* amorphous In-Ga oxide (In:Ga = 2:1), O atom (bonded to 3 In and 1 Ga; 2.89 Å from the defect) at an O vacancy (charge 0; the missing O was bonded to 2 In and 1 Ga; nearest metals Ga at 1.6 Å, In at 1.9 Å, In at 2.6 Å, Ga at 3.1 Å and In at 3.6 Å): LAK on r²SCAN geometries (remark: such values missed their lab check; a learned potential made the glass) ¹⁷O NMR quadrupolar coupling parameter C_Q -2.87 MHz
* non-crystalline Ga-Zn oxide of metal composition Ga:Zn = 1:5, O atom (bonded to 4 Zn at 1.95 to 2.03 Å), melt-quench model no. 5, without defects: r2SCAN meta-GGA (remark: such values missed their lab check; a learned potential made the glass; the sign means little, as η is near 1) ¹⁷O NMR quadrupolar coupling parameter C_Q 1.71 MHz, electric field gradient asymmetry parameter 0.91
* non-crystalline In-Zn oxide of metal composition In:Zn = 2:1, O atom (bonded to 4 In; 3.17 Å from the defect) at interstitial H (charge +1; as a hydroxyl; nearest metals In at 2.6 Å, In at 2.7 Å, In at 2.8 Å, In at 2.9 Å and In at 3.0 Å): HSE06 on r²SCAN geometries (remark: such values missed their lab check; a learned potential made the glass) ¹⁷O NMR quadrupolar coupling parameter C_Q -2.50 MHz
* non-crystalline In-Ga oxide of metal composition In:Ga = 3:1, O atom (bonded to 1 In and 2 Ga; 2.90 Å from the defect) at an O vacancy holding one H (charge +1; as H on metal; the missing O was bonded to 2 In and 2 Ga; nearest metals Ga at 1.9 Å, In at 2.3 Å, Ga at 2.4 Å, In at 2.5 Å and Ga at 3.4 Å): r2SCAN meta-GGA (remark: such values missed their lab check; a learned potential made the glass; the structure isn't a minimum in HSE06; includes a lasting rearrangement of the glass) ¹⁷O NMR quadrupolar coupling parameter C_Q 3.72 MHz, electric field gradient asymmetry parameter 0.25